Computed values

- tetragonal Mg5Se3 (P4/nmm, No. 129): r²SCAN+rVV10 density ρ 3.52 g/cm3, energy relative to competing phases 36 meV atom⁻¹, cohesion energy 3.22 eV per atom, DOS at E_F 0.11 per eV per atom